DFT results

According to RPBE on r²SCAN+rVV10 geometries, one Y atom on free-standing monolayer 1T-HfSe2 with one Se vacancy in the upper face (remark: the same calculation in r2SCAN+rVV10 missed its lab check; a site away from the opening is lower) has a −ΔE_ads at the most stable site, relative to the free atom of 3.75 eV and an energy of the most strongly bound site measured from the adatom state on the pristine sheet of -0.01 eV.